Relaxed structures from a DFT study of interstitial O near the interface of SiO2 on Si(001) (model 2)

They can include metastable forms and reference structures, such as a clean host or a free molecule. Learned potentials proposed many of the starting structures, and made any amorphous part.

A periodic cell (H6O85Si167), relaxed in r2SCAN:
258
Lattice="12.1738 0 0 0 12.1738 0 0.0833 -0.0539 29.9199" pbc="T T T"
H 12.135 8.181 0.05
Si 9.079 6.957 0.199
Si 7.03 10.75 0.528
Si 4.118 5.25 0.661
O 7.859 7.936 0.657
Si 0.94 0.41 0.811
O 8.616 5.578 0.912
H 3.531 1.236 1.11
Si 10.066 3.01 1.071
O 3.868 6.801 1.05
Si 11.173 7.76 1.084
O 2.049 11.424 1.139
Si 4.917 1.763 1.212
Si 0.03 4.101 1.208
Si 10.915 11.646 1.253
Si 7.321 8.847 1.931
O 2.991 9.103 1.878
Si 6.151 0.055 2.203
Si 8.74 4.594 2.216
Si 1.137 2.339 2.289
Si 4.74 3.761 2.365
Si 3.545 7.653 2.406
Si 2.518 10.566 2.45
Si 9.925 1.155 2.47
Si 12.059 6.071 2.455
Si 11 9.658 2.46
Si 6.744 4.279 3.523
Si 5.591 8.005 3.499
Si 7.934 0.666 3.625
Si 9.036 9.193 3.612
Si 4.357 11.501 3.608
Si 2.959 3.01 3.673
Si 1.8 6.681 3.697
Si 10.276 5.462 3.81
Si 0.642 10.226 3.824
Si 11.649 1.818 3.865
Si 6.134 6.132 4.889
Si 3.68 1.169 4.967
Si 7.312 2.483 4.978
Si 2.397 4.845 5.044
Si 9.642 7.354 5.036
Si 4.94 9.719 5.01
Si 8.495 10.998 5.009
Si 10.975 3.661 5.149
Si 0.052 12.112 5.121
Si 1.227 8.433 5.165
Si 5.491 1.837 6.339
Si 4.296 5.487 6.303
Si 1.898 0.569 6.411
Si 9.113 3.041 6.416
Si 7.859 6.712 6.398
Si 11.503 7.89 6.428
Si 3.107 9.099 6.403
Si 6.705 10.367 6.397
Si 10.338 11.545 6.395
Si 0.621 4.278 6.477
Si 6.093 0.019 7.73
Si 4.89 3.666 7.708
Si 3.687 7.277 7.746
Si 9.741 1.2 7.75
Si 1.258 2.408 7.76
Si 8.503 4.881 7.757
Si 12.146 6.093 7.814
Si 7.279 8.54 7.762
Si 10.938 9.733 7.774
Si 2.483 10.928 7.773
Si 7.919 0.595 9.097
Si 11.589 1.789 9.101
Si 3.077 3.044 9.105
Si 6.692 4.261 9.122
Si 10.319 5.465 9.149
Si 1.838 6.719 9.118
Si 5.472 7.925 9.137
Si 9.105 9.134 9.118
Si 0.618 10.339 9.111
Si 4.293 11.58 9.12
Si 2.457 4.877 10.45
Si 3.67 1.214 10.491
Si 7.296 2.4 10.456
Si 10.951 3.601 10.456
Si 6.105 6.106 10.485
Si 9.72 7.327 10.476
Si 1.226 8.54 10.502
Si 4.871 9.766 10.495
Si 8.521 10.964 10.482
Si 12.186 12.149 10.498
Si 9.127 2.955 11.809
Si 0.616 4.252 11.771
Si 4.277 5.493 11.826
Si 11.532 7.954 11.835
Si 6.699 10.383 11.845
Si 1.85 0.573 11.861
Si 5.495 1.808 11.858
Si 7.925 6.727 11.86
Si 3.043 9.19 11.87
Si 10.347 11.545 11.862
Si 1.238 2.44 13.133
Si 8.543 4.814 13.091
Si 12.131 6.081 13.09
Si 4.931 3.67 13.177
Si 3.684 7.345 13.16
Si 7.358 8.607 13.213
Si 6.039 -0.023 13.262
Si 9.694 1.152 13.252
Si 10.965 9.76 13.28
Si 2.417 10.955 13.338
Si 1.757 6.781 14.376
Si 11.595 1.817 14.481
Si 3.089 3.03 14.465
Si 6.786 4.261 14.528
Si 10.341 5.382 14.457
Si 5.524 7.985 14.518
Si 7.838 0.525 14.659
Si 9.155 9.187 14.681
Si 0.558 10.386 14.735
Si 4.258 11.536 14.722
Si 2.467 4.959 15.607
Si 6.537 6.253 15.762
Si 9.533 7.127 15.784
Si 7.363 2.464 15.931
Si 11.006 3.59 15.873
Si 12.123 0.149 16.029
Si 3.632 1.288 15.955
Si 1.077 8.422 15.964
Si 4.849 9.63 16.09
Si 8.448 10.937 16.194
O 8.019 6.678 16.368
Si 0.686 4.469 17.047
O 5.506 6.057 17.028
Si 3.854 6.194 17.026
Si 5.469 2.033 17.24
Si 9.345 2.575 17.241
Si 11.485 7.278 17.161
Si 3.106 8.429 17.213
Si 10.075 0.224 17.27
Si 1.777 0.892 17.363
O 12.205 5.879 17.622
Si 6.673 9.9 17.614
O 5.026 3.376 18.062
H 2.166 11.902 18.201
O 5.959 0.896 18.297
O 3.411 5.544 18.459
O 11.107 7.972 18.567
Si 1.474 2.92 18.663
O 9.151 3.318 18.717
O 2.961 8.659 18.844
Si 5.976 11.623 19.026
Si 4.118 4.227 19.094
O 9.788 10.103 19.255
Si 10.425 11.583 19.428
O 2.861 3.277 19.511
Si 7.024 8.168 19.507
O 8.648 7.803 19.649
Si 10.082 8.571 19.643
O 4.483 11.379 19.613
O 0.278 2.827 19.76
O 11.997 11.592 19.883
O 5.108 4.887 20.192
Si 8.866 3.189 20.312
O 7.02 11.694 20.269
Si 2.947 8.339 20.436
O 7.824 1.982 20.564
Si 5.526 6.441 20.587
H 6.72 9.13 20.61
O 9.599 0.079 20.655
O 2.276 -0.012 20.781
O 4.125 7.271 20.824
O 1.449 7.905 20.891
Si 8.07 0.458 21.049
O 8.225 4.516 20.986
O 10.933 8.595 21.012
Si 3.62 11.259 20.97
O 10.234 2.855 21.105
Si 11.826 2.683 21.241
O 3.26 9.711 21.226
Si 0.708 12.039 21.179
Si 12.21 7.865 21.696
O 0.118 1.238 21.791
O 11.774 6.311 21.762
O 6.396 6.119 21.95
O 4.516 11.751 22.213
O 0.156 3.791 22.286
Si 7.346 4.845 22.324
O 0.662 10.909 22.304
H 7.897 0.306 22.496
O 6.543 3.497 22.767
Si 12.049 5.239 22.926
O 0.141 8.562 23.17
O 8.279 5.227 23.599
Si 12.235 10.136 23.568
O 4.974 1.588 23.744
O 1.192 5.741 23.696
Si 4.591 0.024 23.758
O 10.724 10.686 23.795
O 10.851 5.281 23.995
Si 6.116 2.663 24.092
O 3.141 11.921 24.427
Si 9.465 4.78 24.612
O 5.714 11.398 24.588
O 9.588 3.166 24.728
O 7.356 1.864 24.782
O 8.209 10.632 24.756
O 6.323 8.876 24.935
O 0.983 10.437 24.873
O 3.252 5.204 25.038
O 5.623 6.34 24.956
Si 9.732 11.075 25.014
O 5.499 3.724 25.133
O 9.679 0.522 25.199
Si 1.665 5.384 25.184
Si 6.724 10.392 25.324
Si 8.853 1.904 25.416
Si 4.76 5.092 25.52
Si 2.398 10.958 25.484
O 0.988 3.959 25.606
Si 6.068 7.597 25.87
O 3.349 9.704 25.865
O 9.247 5.449 26.076
O 1.273 6.609 26.175
O 10.298 10.174 26.231
O 2.924 2.424 26.571
O 7.412 7.245 26.695
O 0.462 1.54 26.811
Si 1.39 2.893 26.767
O 4.886 7.906 26.93
O 2.149 11.725 26.883
O 8.766 2.205 27.001
O 6.663 10.548 26.956
O 4.749 5.175 27.136
H 3.642 2.665 27.167
Si 8.307 6.026 27.262
Si 3.751 8.991 27.272
O 12.024 8.495 27.486
Si 1.099 7.424 27.568
Si 11.13 9.864 27.57
Si 0.908 0.216 27.667
O 7.329 4.821 27.758
O 2.438 8.287 27.899
O 12.005 11.201 27.853
O 5.453 2.925 28.08
O 1.152 3.683 28.142
Si 5.796 4.517 28.16
O 5.503 0.297 28.257
O 4.422 10.051 28.311
Si 5.834 10.87 28.341
O 9.294 0.141 28.484
Si 8.883 1.708 28.519
O 9.172 6.603 28.511
O 0.934 6.275 28.717
O 10.011 9.773 28.765
Si 5.872 1.674 29.036
O 1.28 0.736 29.16
O 7.468 1.805 29.29
Si 1.325 4.785 29.288
O 9.883 2.643 29.38
O 5.516 5.127 29.622
Si 9.399 11.087 29.579
O 2.898 4.721 29.737

A periodic cell (H6O85Si167), relaxed in HSE06:
258
Lattice="12.1738 0 0 0 12.1738 0 0.0833 -0.0539 29.9199" pbc="T T T"
H 12.104 8.158 0.07
Si 9.052 6.943 0.23
Si 7.032 10.741 0.551
Si 4.112 5.25 0.683
O 7.838 7.921 0.695
Si 0.935 0.404 0.835
O 8.604 5.568 0.95
Si 10.055 3.007 1.109
O 3.892 6.798 1.088
Si 11.148 7.749 1.111
H 3.527 1.225 1.167
Si 4.915 1.751 1.244
Si 0.014 4.099 1.236
O 2.046 11.427 1.171
Si 10.915 11.638 1.287
O 2.987 9.1 1.905
Si 7.312 8.844 1.961
Si 6.154 0.046 2.226
Si 1.13 2.338 2.304
Si 8.736 4.589 2.254
Si 4.742 3.756 2.381
Si 3.544 7.654 2.432
Si 9.924 1.149 2.498
Si 12.046 6.069 2.482
Si 10.995 9.649 2.486
Si 2.515 10.562 2.473
Si 6.737 4.277 3.548
Si 5.586 8.012 3.526
Si 7.93 0.664 3.647
Si 9.029 9.194 3.634
Si 4.356 11.499 3.626
Si 2.955 3.009 3.683
Si 1.792 6.681 3.713
Si 10.27 5.463 3.838
Si 0.637 10.222 3.843
Si 11.649 1.819 3.884
Si 6.128 6.133 4.904
Si 3.677 1.17 4.978
Si 7.306 2.482 4.997
Si 4.936 9.723 5.031
Si 8.489 11 5.027
Si 2.389 4.843 5.054
Si 9.634 7.357 5.053
Si 0.047 12.111 5.134
Si 10.971 3.66 5.167
Si 1.221 8.431 5.181
Si 4.287 5.489 6.31
Si 1.893 0.572 6.418
Si 5.482 1.84 6.351
Si 9.108 3.041 6.428
Si 7.852 6.714 6.41
Si 11.496 7.894 6.438
Si 3.1 9.102 6.414
Si 6.701 10.372 6.411
Si 10.333 11.547 6.405
Si 0.615 4.28 6.489
Si 6.09 0.026 7.737
Si 4.879 3.671 7.714
Si 9.735 1.201 7.759
Si 1.248 2.409 7.768
Si 8.497 4.883 7.762
Si 12.138 6.097 7.82
Si 3.679 7.279 7.75
Si 7.273 8.543 7.769
Si 10.93 9.736 7.781
Si 2.477 10.931 7.777
Si 7.915 0.598 9.104
Si 11.579 1.792 9.11
Si 3.065 3.052 9.11
Si 6.684 4.266 9.12
Si 1.829 6.728 9.119
Si 5.463 7.93 9.136
Si 9.099 9.135 9.123
Si 0.61 10.346 9.11
Si 4.288 11.589 9.117
Si 10.311 5.471 9.152
Si 3.665 1.222 10.485
Si 7.29 2.407 10.451
Si 10.938 3.61 10.458
Si 2.439 4.887 10.45
Si 6.099 6.111 10.477
Si 9.712 7.329 10.479
Si 1.216 8.55 10.497
Si 4.867 9.777 10.484
Si 8.516 10.963 10.485
Si 12.182 12.149 10.5
Si 5.49 1.816 11.846
Si 9.112 2.971 11.808
Si 0.595 4.266 11.773
Si 4.269 5.5 11.81
Si 11.527 7.955 11.832
Si 3.035 9.213 11.848
Si 6.689 10.386 11.84
Si 1.848 0.582 11.854
Si 7.911 6.735 11.856
Si 10.347 11.533 11.863
Si 1.235 2.452 13.117
Si 8.507 4.826 13.097
Si 12.101 6.087 13.101
Si 3.671 7.362 13.116
Si 6.036 -0.012 13.246
Si 9.696 1.158 13.22
Si 4.915 3.676 13.159
Si 7.34 8.609 13.208
Si 10.963 9.743 13.29
Si 2.421 10.969 13.328
Si 1.766 6.785 14.333
Si 11.592 1.82 14.445
Si 3.08 3.05 14.45
Si 6.742 4.285 14.53
Si 10.289 5.411 14.469
Si 5.493 7.985 14.493
Si 7.853 0.542 14.614
Si 9.132 9.178 14.679
Si 0.575 10.373 14.724
Si 4.262 11.557 14.713
Si 2.546 5.012 15.583
Si 11.02 3.607 15.821
Si 6.372 6.234 15.807
Si 9.422 7.123 15.832
Si 3.649 1.321 15.942
Si 7.392 2.474 15.884
Si 1.127 8.396 15.934
Si 12.134 0.152 15.985
Si 4.858 9.646 16.063
Si 8.474 10.978 16.146
O 7.888 6.688 16.406
Si 4.173 6.191 16.854
Si 0.708 4.504 16.964
Si 11.493 7.288 17.106
Si 10.097 0.261 17.227
Si 5.534 2.007 17.212
Si 9.367 2.6 17.204
Si 3.192 8.347 17.185
Si 1.772 0.912 17.315
Si 6.731 9.934 17.529
O 12.18 5.874 17.56
O 5.216 3.335 18.108
O 5.994 0.841 18.237
H 2.159 11.953 18.191
O 3.825 5.56 18.332
O 11.276 8.042 18.515
Si 1.455 2.953 18.558
O 9.149 3.328 18.684
O 3.023 8.481 18.824
Si 4.21 4.171 19.047
Si 6.018 11.595 18.998
O 9.9 10.142 19.167
O 2.876 3.304 19.315
Si 7.206 8.301 19.342
Si 10.486 11.632 19.381
O 6.247 6.971 19.481
O 8.784 7.848 19.454
Si 10.207 8.618 19.552
O 4.538 11.352 19.613
O 0.318 2.925 19.714
O 12.052 11.659 19.841
O 7.073 11.673 20.227
Si 8.889 3.182 20.281
O 4.965 4.702 20.367
Si 2.957 8.253 20.429
O 7.865 1.962 20.531
H 6.899 9.118 20.538
O 9.642 0.068 20.621
Si 5.385 6.25 20.683
O 2.328 12.113 20.773
O 4.051 7.15 20.932
O 1.443 7.889 20.88
Si 8.115 0.441 21.014
O 10.274 2.849 21.039
O 8.241 4.486 20.993
O 10.965 8.618 20.968
Si 3.662 11.2 20.955
Si 11.869 2.734 21.186
O 3.3 9.648 21.159
Si 0.755 12.073 21.151
O 0.215 1.306 21.724
Si 12.214 7.884 21.692
O 11.743 6.348 21.806
O 6.358 6.032 21.974
O 4.531 11.661 22.227
O 0.147 3.835 22.259
Si 7.358 4.795 22.332
O 0.626 10.974 22.296
H 7.94 0.278 22.458
O 6.596 3.429 22.776
Si 12.029 5.256 22.944
O 0.148 8.612 23.145
O 8.278 5.211 23.602
Si 12.231 10.178 23.557
O 5 1.537 23.715
O 1.166 5.745 23.726
Si 4.609 -0.022 23.757
O 10.719 10.699 23.815
O 10.837 5.259 24.017
Si 6.115 2.626 24.095
O 3.165 11.908 24.44
Si 9.448 4.771 24.634
O 5.726 11.364 24.602
O 7.336 1.853 24.84
O 9.561 3.16 24.763
O 8.214 10.606 24.787
O 0.989 10.465 24.855
O 5.611 6.321 24.968
O 6.329 8.851 24.965
Si 9.73 11.071 25.038
O 5.449 3.703 25.085
O 3.23 5.214 25.054
O 9.658 0.515 25.222
Si 1.646 5.388 25.21
Si 6.729 10.365 25.351
Si 8.838 1.895 25.454
Si 4.74 5.071 25.513
Si 2.394 10.966 25.494
O 0.972 3.968 25.644
Si 6.048 7.572 25.889
O 3.319 9.704 25.897
O 9.22 5.449 26.092
O 1.256 6.613 26.2
O 10.307 10.176 26.251
O 2.906 2.433 26.58
O 7.377 7.218 26.733
Si 1.378 2.9 26.797
O 0.447 1.552 26.852
O 4.852 7.886 26.928
O 2.132 11.744 26.881
O 8.772 2.191 27.037
O 6.657 10.534 26.979
O 4.748 5.134 27.127
H 3.621 2.632 27.189
Si 8.284 6.007 27.29
Si 3.735 8.979 27.29
O 12.019 8.499 27.514
Si 1.087 7.422 27.592
Si 11.128 9.868 27.593
Si 0.901 0.219 27.688
O 7.314 4.793 27.777
O 2.427 8.278 27.925
O 12.006 11.2 27.873
O 5.435 2.9 28.106
O 1.162 3.683 28.176
Si 5.78 4.489 28.168
O 5.487 0.272 28.292
O 4.427 10.021 28.331
Si 5.831 10.85 28.364
O 9.3 0.144 28.534
O 9.139 6.583 28.543
Si 8.874 1.703 28.556
O 0.916 6.273 28.737
O 10.012 9.78 28.787
Si 5.857 1.651 29.061
O 1.277 0.721 29.184
O 7.45 1.784 29.308
Si 1.308 4.791 29.319
O 9.855 2.648 29.423
O 5.487 5.113 29.619
Si 9.401 11.083 29.612
O 2.869 4.741 29.794

A periodic cell (H6O85Si167, charge +1, net moment 1 μB), relaxed in HSE06:
258
Lattice="12.1738 0 0 0 12.1738 0 0.0833 -0.0539 29.9199" pbc="T T T"
H 12.114 8.152 0.079
Si 9.054 6.93 0.226
Si 7.027 10.733 0.543
Si 4.116 5.245 0.681
O 7.845 7.91 0.702
Si 0.935 0.393 0.833
O 8.606 5.556 0.951
Si 10.058 2.996 1.107
O 3.903 6.792 1.098
Si 11.149 7.737 1.109
H 3.526 1.217 1.177
Si 4.915 1.743 1.239
Si 0.017 4.088 1.229
O 2.043 11.417 1.181
Si 10.913 11.628 1.288
O 2.984 9.089 1.922
Si 7.312 8.84 1.954
Si 6.155 0.036 2.222
Si 1.131 2.328 2.303
Si 8.738 4.578 2.253
Si 4.745 3.747 2.377
Si 3.548 7.644 2.437
Si 9.922 1.136 2.501
Si 12.048 6.055 2.478
Si 10.991 9.636 2.485
Si 2.514 10.554 2.479
Si 6.738 4.266 3.547
Si 5.593 8.003 3.535
Si 7.929 0.654 3.648
Si 9.025 9.185 3.64
Si 4.361 11.492 3.629
Si 2.958 2.999 3.679
Si 1.789 6.665 3.717
Si 10.272 5.451 3.838
Si 0.628 10.213 3.85
Si 11.649 1.811 3.883
Si 6.133 6.122 4.905
Si 3.679 1.16 4.979
Si 7.307 2.473 4.998
Si 4.937 9.713 5.033
Si 8.488 10.991 5.031
Si 2.397 4.828 5.055
Si 9.636 7.345 5.051
Si 0.044 12.1 5.138
Si 10.976 3.65 5.169
Si 1.224 8.417 5.18
Si 4.288 5.482 6.312
Si 1.893 0.569 6.418
Si 5.484 1.835 6.353
Si 9.107 3.035 6.428
Si 7.85 6.708 6.415
Si 11.49 7.887 6.441
Si 3.097 9.097 6.418
Si 6.7 10.368 6.419
Si 10.331 11.542 6.413
Si 0.618 4.275 6.49
Si 6.088 0.02 7.743
Si 4.884 3.664 7.715
Si 9.735 1.197 7.762
Si 1.253 2.401 7.771
Si 8.503 4.877 7.762
Si 12.146 6.091 7.82
Si 3.682 7.269 7.752
Si 7.273 8.535 7.772
Si 10.931 9.727 7.785
Si 2.474 10.922 7.78
Si 7.915 0.597 9.107
Si 11.58 1.793 9.109
Si 3.067 3.052 9.11
Si 6.683 4.265 9.12
Si 1.827 6.729 9.122
Si 5.457 7.93 9.139
Si 9.094 9.135 9.128
Si 0.61 10.345 9.114
Si 4.284 11.589 9.12
Si 10.31 5.472 9.151
Si 7.293 2.408 10.45
Si 2.444 4.885 10.449
Si 3.664 1.22 10.487
Si 10.944 3.61 10.455
Si 6.104 6.11 10.476
Si 9.716 7.326 10.481
Si 1.217 8.546 10.503
Si 4.864 9.771 10.49
Si 8.516 10.962 10.489
Si 12.181 12.148 10.5
Si 5.491 1.82 11.847
Si 9.112 2.977 11.806
Si 0.595 4.272 11.772
Si 4.266 5.507 11.809
Si 11.524 7.964 11.833
Si 6.687 10.392 11.841
Si 1.846 0.587 11.853
Si 7.906 6.74 11.857
Si 3.03 9.219 11.855
Si 10.348 11.538 11.863
Si 1.237 2.457 13.113
Si 8.511 4.831 13.094
Si 12.102 6.092 13.099
Si 3.675 7.364 13.121
Si 6.037 -0.007 13.247
Si 9.698 1.163 13.217
Si 4.919 3.682 13.154
Si 7.343 8.613 13.21
Si 10.962 9.749 13.293
Si 2.418 10.976 13.332
Si 1.76 6.797 14.334
Si 11.592 1.829 14.444
Si 3.078 3.06 14.447
Si 6.739 4.293 14.531
Si 10.287 5.42 14.466
Si 5.492 8 14.495
Si 7.856 0.55 14.615
Si 9.132 9.19 14.682
Si 0.573 10.385 14.726
Si 4.262 11.567 14.712
Si 2.547 5.022 15.578
Si 11.021 3.617 15.816
Si 6.374 6.244 15.805
Si 9.423 7.131 15.832
Si 3.648 1.33 15.937
Si 7.394 2.48 15.883
Si 1.126 8.408 15.936
Si 12.132 0.163 15.987
Si 4.859 9.659 16.067
Si 8.473 10.987 16.151
O 7.889 6.694 16.399
Si 4.169 6.204 16.852
Si 0.708 4.512 16.963
Si 11.492 7.299 17.108
Si 10.098 0.27 17.232
Si 5.532 2.018 17.213
Si 9.368 2.611 17.206
Si 3.191 8.361 17.19
Si 1.773 0.921 17.313
Si 6.731 9.945 17.534
O 12.182 5.885 17.551
O 5.215 3.352 18.095
O 5.978 0.85 18.237
H 2.17 11.961 18.184
O 3.819 5.568 18.324
O 11.272 8.052 18.513
Si 1.457 2.959 18.559
O 9.152 3.344 18.678
O 3.022 8.489 18.824
Si 4.211 4.181 19.044
Si 6.013 11.604 19.003
O 9.896 10.15 19.164
O 2.879 3.311 19.308
Si 7.207 8.307 19.349
Si 10.485 11.637 19.389
O 6.246 6.98 19.481
O 8.783 7.854 19.451
Si 10.205 8.627 19.555
O 4.535 11.348 19.611
O 0.315 2.929 19.706
O 12.052 11.663 19.841
O 7.07 11.686 20.227
Si 8.889 3.196 20.278
O 4.966 4.712 20.361
Si 2.951 8.257 20.431
O 7.866 1.972 20.514
H 6.9 9.131 20.54
O 9.639 0.076 20.624
Si 5.385 6.259 20.686
O 2.327 12.121 20.767
O 4.051 7.158 20.93
O 1.438 7.885 20.873
Si 8.112 0.456 21.014
O 10.273 2.857 21.032
O 8.238 4.496 20.99
O 10.966 8.626 20.967
Si 3.657 11.204 20.956
Si 11.869 2.74 21.183
O 3.288 9.654 21.16
Si 0.755 12.079 21.152
O 0.212 1.312 21.718
Si 12.213 7.887 21.692
O 11.736 6.354 21.806
O 6.358 6.038 21.975
O 0.152 3.843 22.249
O 4.528 11.661 22.226
Si 7.358 4.801 22.333
O 0.63 10.981 22.296
H 7.934 0.305 22.458
O 6.598 3.433 22.776
Si 12.03 5.26 22.942
O 0.153 8.616 23.142
O 8.282 5.215 23.6
Si 12.234 10.181 23.557
O 5.002 1.537 23.708
O 1.168 5.747 23.723
Si 4.609 -0.022 23.756
O 10.721 10.7 23.813
O 10.841 5.253 24.018
Si 6.115 2.626 24.092
O 3.166 11.909 24.443
Si 9.45 4.77 24.632
O 5.727 11.363 24.599
O 7.335 1.85 24.838
O 9.559 3.158 24.763
O 8.215 10.603 24.785
O 0.99 10.466 24.856
O 5.617 6.316 24.968
O 6.33 8.848 24.962
Si 9.731 11.069 25.036
O 5.449 3.699 25.087
O 3.232 5.215 25.052
O 9.658 0.513 25.224
Si 1.647 5.384 25.205
Si 6.73 10.363 25.345
Si 8.836 1.893 25.451
Si 4.742 5.069 25.51
Si 2.396 10.964 25.493
O 0.977 3.962 25.639
Si 6.051 7.57 25.886
O 3.32 9.7 25.895
O 9.222 5.447 26.09
O 1.253 6.604 26.2
O 10.307 10.176 26.251
O 2.906 2.413 26.575
O 7.378 7.217 26.735
Si 1.382 2.892 26.79
O 0.446 1.548 26.857
O 4.854 7.882 26.926
O 2.133 11.737 26.884
O 8.768 2.186 27.038
O 6.657 10.531 26.975
O 4.746 5.13 27.126
H 3.628 2.633 27.168
Si 8.284 6.004 27.285
Si 3.734 8.972 27.285
O 12.02 8.494 27.516
Si 1.087 7.417 27.588
Si 11.13 9.864 27.59
Si 0.901 0.213 27.687
O 7.316 4.791 27.777
O 2.428 8.27 27.924
O 12.005 11.196 27.881
O 5.438 2.897 28.105
O 1.176 3.679 28.172
Si 5.782 4.487 28.163
O 5.484 0.267 28.291
O 4.425 10.014 28.331
Si 5.825 10.845 28.353
O 9.3 0.136 28.536
O 9.14 6.576 28.543
Si 8.872 1.696 28.553
O 0.914 6.271 28.74
O 10.014 9.771 28.788
Si 5.858 1.646 29.054
O 1.278 0.712 29.188
O 7.45 1.773 29.312
Si 1.311 4.788 29.311
O 9.854 2.636 29.426
O 5.488 5.107 29.619
Si 9.401 11.073 29.606
O 2.866 4.742 29.805
